DFT results

When the gas-phase ion-pair formation e⁻ + SiMe2Et → SiMeEt⁺ + CH3⁻ + e⁻ is calculated with r²SCAN-D4//ωB97X-D3(BJ) (remark: not checked against measurements), the thermochemical reaction threshold ΔE(0 K) is 10.28 eV.
We ran B2GP-PLYP-D3(BJ)//ωB97X-D3(BJ) on the gas-phase dissociative electron attachment e⁻ + In(OiPr)2 → In(OiPr)⁻ + OiPr (remark: not checked against measurements) and found that its thermochemical reaction threshold ΔE(0 K) is 1.10 eV.
We ran ωB97M-V/SMD//B3LYP-D4 on the aqueous cleavage of the Si-C bond of Si(OH)3-CH2Cl (a cluster model of a low-k film, as made or after a plasma) by water (3 further explicit waters, in pure water, associative path) (remark: this method missed its lab check; in ωB97M-V/SMD it lies below a neighboring minimum, so is no barrier from that side) and found that its Gibbs energy of activation Δ‡G for TS1 measured from the isolated reactants (formation of the Si-O bond, 25 °C) is 53.1 kJ mol⁻¹.
We ran ωB97M-V//ωB97X-D3(BJ) on the gas-phase dissociation Ti(NEtMe)3⁺ (rearranged) → Ti(NEtMe)2 + NEtMe⁺ (rearranged) (remark: not checked against measurements) and found that its energy change on dissociation at 0 K is 3.29 eV.
We ran scalar-relativistic LDA on an isolated pair of neutral Kr and In atoms (lowest electronic state found, relative to the separate atoms) (remark: not checked against measurements) and found that its two-body interaction energy at 1.3 Å separation is 61.55 eV, its two-body interaction energy at 1.4 Å separation is 42.31 eV, its two-body interaction energy at 1.5 Å separation is 29.23 eV, its two-body interaction energy at 1.6 Å separation is 20.25 eV, its two-body interaction energy at 1.8 Å separation is 9.748 eV and its two-body interaction energy at 2 Å separation is 4.677 eV.
We ran rev-vdW-DF2 on HBr adsorbed on the clean NiAl(110) surface (1.08 intact molecules per nm²) (remark: the same calculation in r2SCAN+rVV10 missed its lab check; at best metastable, as a reacted form is lower in r2SCAN+rVV10) and found that its E_ads (negative for stable adsorption) is -0.29 eV.
When Zr–O bond scission in aqueous Zr(OH)₃-OZr(OH)₃, a molecular model of ZrO₂, by H2O with the aid of NH₃ (3 additional explicit water molecules, 1 M etchant, hydrolysis) is calculated with r²SCAN-D4/SMD//B3LYP-D4 (remark: this method missed its lab check; includes the metal's uptake of water; the metal may hold too few waters; forms with a further bridge, which can be much lower, were left out), the G(reactant complex) − G(separated reactants) at 25 °C is -63.8 kJ mol⁻¹ and the G_rel of the product complex (25 °C, reference: infinitely separated reactants) is -25.4 kJ mol⁻¹.
We ran r2SCAN on dysprosium-doped GaN, hexagonal BN-like polymorph with planarity enforced, 8.33% cation-site doping (relaxed lattice parameters and positions (zero stress), one Ga₄₄Dy₄N₄₈ SQS, no configurational averaging) (remark: not checked against measurements) and found that its energy above the wurtzite phase is 425.7 meV per formula unit.